- CuPdScMg [F4̄3m, No. 216]: PBEsol volume 16 Å³/atom
- Al₄AuPdY₂ [Amm2, No. 38]: HSEsol calculated band gap Eg 0.0 eV